We ran r2SCAN on LaGa2Sn2 (space group Cmcm) and found that its average volume per atom is 24.3 Å3/atom.
We ran r2SCAN on ScMnRu2C (space group P4/mmm) and found that its average QTAIM charge of Sc is 1.58 e, its average QTAIM charge of Mn is 0.58 e, its average QTAIM charge of Ru is -0.46 e and its average QTAIM charge of C is -1.24 e.
We ran r2SCAN on LaCuAl6 (space group P4/mmm) and found that its La 5d PDOS at E_F (states/eV/La atom) is 0.30, its La 4f PDOS at E_F (states/eV/La atom) is 0.14, its Cu 3d PDOS at E_F (states/eV/Cu atom) is 0.057 and its Al 3p PDOS at E_F (states/eV/Al atom) is 0.16.
When recoil-free γ-ray resonance absorption by iridium-193 in MgTi2CrIr2Al2 (space group P-4m2, tetragonal) is calculated with r2SCAN, the average isomer shift relative to Ir metal is 0.97 mm/s.
When Sr2CoRhIn4 (space group Amm2) is calculated with r2SCAN, the average Bader volume of Sr is 20.1 Å³, the average Bader volume of Co is 19.7 Å³, the average Bader volume of Rh is 24.7 Å³ and the average Bader volume of In is 27.6 Å³.
We ran r2SCAN+rVV10 on Rb2RuI2Cl4 (space group C2/m, monoclinic) and found that its net spin moment is 0.00 μ_B/atom.
We ran r2SCAN on Ag5CuF6 (space group P-1) and found that its ρλ figure of merit along the worst transport axis is 45.6 ×10⁻¹⁶ Ω m² and its transport spin polarisation is 15 %.
We ran r2SCAN on MnCoSi2 (space group P2_1, monoclinic) and found that its theoretical energy band gap is 0.00 eV.
We ran r2SCAN on AgCrSe2 (space group R-3m, rhombohedral) and found that its formation energy per atom is -0.57 eV/atom.
We ran r2SCAN+rVV10 on ordered K0.5Li0.5SrI3 (space group R3, rhombohedral) and found that its V_zz(K) is 0.37 ×10²¹ V/m², its electric field gradient asymmetry η at the potassium nucleus is 0.00, its absolute value of eQV_zz/h at the potassium nucleus is 0.545 MHz, its highest NQR transition frequency for K is 0.273 MHz and its V_zz(Li) is 0.00 ×10²¹ V/m².
We ran r2SCAN+rVV10 on K5TlBr6 (space group C2/m, monoclinic) and found that its stiffness coefficient c46 is 7.7 GPa.
We ran r2SCAN+rVV10 on CsYBeTe3 (space group Cmcm, orthorhombic) and found that its m*_h,a is 0.18 m_e, its hole effective mass along c is 1.6 m_e and its hole mass along the b-axis is 2.9 m_e.
We ran r2SCAN on Ba3Pt2Zn3 (space group Cmcm, orthorhombic) and found that its ρλ figure of merit along the worst transport axis is 34.8 ×10⁻¹⁶ Ω m².
When Rb3La3HfS8 (space group R-3m, rhombohedral) is calculated with r2SCAN+rVV10 shifted to the HSE06 gap, the long-wavelength limit of the optical refractive index n_∞ is 2.16, the optical dielectric constant is 4.67, the refractive index at 589 nm is 2.28, the Δn (long-wavelength limit) is 0.151, the birefringence Δn at 589 nm is 0.194 and the Abbe number V_d is 12.
When LaAu2 (space group P6/mmm, hexagonal) is calculated with r2SCAN, the average volume per atom is 24.3 Å3/atom.
We ran r2SCAN on YbPd2Si (space group Pnma) and found that its average Bader volume of Yb is 15.1 Å³, its average Bader volume of Pd is 19.9 Å³ and its average Bader volume of Si is 14.5 Å³.
When Ca2Rh3IrP4 (space group P-4m2, tetragonal) is calculated with HSE06, the theoretical energy band gap is 0.00 eV.
We ran r2SCAN+rVV10 on C10H16ClN (space group P21) and found that its stiffness coefficient c44 is 3.9 GPa, its stiffness coefficient c55 is 3.2 GPa, its stiffness coefficient c66 is 3.5 GPa, its stiffness coefficient c15 is 0.8 GPa, its stiffness coefficient c25 is -0.3 GPa and its stiffness coefficient c35 is -2.1 GPa.
We ran r2SCAN+rVV10 shifted to the HSE06 gap on RbPdAsS4 (space group I4/mcm, tetragonal) and found that its long-wavelength limit of the optical refractive index n_∞ is 2.15, its optical dielectric constant is 4.64, its refractive index at 589 nm is 2.27, its Δn (long-wavelength limit) is 0.440, its birefringence Δn at 589 nm is 0.543 and its Abbe number V_d is 12.
When Rb2P2S6 (space group Immm, orthorhombic) is calculated with r2SCAN+rVV10 shifted to the HSE06 gap, the refractive index for 589 nm light polarised parallel to the a-axis is 2.25, the refractive index along the b axis at 589 nm is 2.00 and the refractive index n_c at 589 nm is 2.22.
When Na3BiSiO4(CO3) (space group P2_1/m, monoclinic) is calculated with r2SCAN with spin–orbit coupling, the band gap E_g including spin-orbit coupling (r2SCAN) is 3.22 eV.
We ran r2SCAN on Sc5Pd9Si7 (space group P-6, hexagonal) and found that its g(E_F) is 0.29 per eV per atom.
When La3PdO (space group Pnma, orthorhombic) is calculated with r2SCAN, the spectral width of the hyperbolic regime is 0.00 eV and the average interband dielectric loss factor ε″ over the 800–2500 nm band is 39.
We ran r2SCAN on SrCdPF (space group P4/nmm) and found that its formation energy per atom is -2.02 eV/atom.
We ran r2SCAN on K2Cd2PoO6 (space group C2/m, monoclinic) and found that its O 2p orbital occupancy per atom is 5.1 and its normalized first moment of the occupied O 2p projected density of states about the VBM is -1.86 eV.
When BaCo3(CO3)4 (space group R3, rhombohedral) is calculated with HSE06, the theoretical direct band gap is 4.64 eV.
When C14H11Cl2NO (space group Cc) is calculated with r2SCAN+rVV10 shifted to the HSE06 gap, the long-wavelength limit of the optical refractive index n_∞ is 1.80, the optical dielectric constant is 3.24, the refractive index at 589 nm is 1.85, the Δn (long-wavelength limit) is 0.149, the birefringence Δn at 589 nm is 0.172 and the Abbe number V_d is 23.
When La2AgAu3In4 (space group P-4m2, tetragonal) is calculated with r2SCAN, the absorptive part of the interband relative permittivity at 3 eV is 11 and the absorptive part of the interband relative permittivity at 5 eV is 6.1.
When LaNiNb2N4 (space group Cmcm) is calculated with r2SCAN, the average Bader volume of La is 16.7 Å³, the average Bader volume of Ni is 9.3 Å³, the average Bader volume of Nb is 10.8 Å³ and the average Bader volume of N is 11.6 Å³.
We ran r2SCAN+U on BaCo(CO3)F2 (space group P6_3, hexagonal) and found that its absolute value of eQV_zz/h at the cobalt nucleus is 75.3 MHz, its highest NQR transition frequency for Co is 16.1 MHz, its V_zz(C) is 2.97 ×10²¹ V/m², its electric field gradient asymmetry η at the carbon nucleus is 0.00, its V_zz(O) is 11.5 ×10²¹ V/m² and its electric field gradient asymmetry η at the oxygen nucleus is 0.59.
We ran r2SCAN with spin–orbit coupling on Nb3SBr7 (space group P3m1, trigonal) and found that its band gap E_g including spin-orbit coupling (r2SCAN) is 0.96 eV.
We ran r2SCAN+rVV10 shifted to the HSE06 gap on C17H17N3O (space group P2_1, monoclinic) and found that its long-wavelength limit of the optical refractive index n_∞ is 1.78, its optical dielectric constant is 3.17, its refractive index at 589 nm is 1.83, its Δn (long-wavelength limit) is 0.237, its birefringence Δn at 589 nm is 0.273 and its Abbe number V_d is 22.